Computed values

Q: What does r²SCAN+rVV10 give for atomic N adsorbed on AlN(10-10), with one NH2 on each top Al and one H on each top N (adsorbate density 1.08 nm^-2) (remark: at best metastable, as a reacted form is lower in r2SCAN+rVV10)?
A: The minimum nonbonded N(ads)···H(surf) distance is 2.42 angstrom.